* intermetallic BaNiSn in No. 62: r²SCAN colour CIELAB (L*) 70, colour CIELAB (a*) 1, colour CIELAB (b*) 5, colour CIELAB (C*) 6
* Sr2Pt3AuGa4 in P-4m2: r²SCAN colour CIELAB (L*) 85, colour CIELAB (a*) -2, colour CIELAB (b*) 5, colour CIELAB (C*) 5
* yttrium gold tin telluride (YAuSnTe3) in No. 63: r2SCAN+rVV10 colour CIELAB (L*) 77, colour CIELAB (a*) 0.00, colour CIELAB (b*) -3, colour CIELAB (C*) 3
* intermetallic ZrPd2Zn2 in No. 12: r²SCAN colour CIELAB (L*) 79, colour CIELAB (a*) 0.00, colour CIELAB (b*) 6, colour CIELAB (C*) 6
* Mg5AuZn4 in P4/mmm: r²SCAN colour CIELAB (L*) 94, colour CIELAB (a*) 2, colour CIELAB (b*) 4, colour CIELAB (C*) 5
* intermetallic HfPt2Zn in No. 225: r²SCAN colour CIELAB (L*) 74, colour CIELAB (a*) 22, colour CIELAB (b*) 25, colour CIELAB (C*) 33
* intermetallic Mg3Ag2In3 in No. 155: r²SCAN colour CIELAB (L*) 91, colour CIELAB (a*) -1, colour CIELAB (b*) -2, colour CIELAB (C*) 2
* WPt2 in Cmcm: r²SCAN colour CIELAB (L*) 80, colour CIELAB (a*) -1, colour CIELAB (b*) -3, colour CIELAB (C*) 3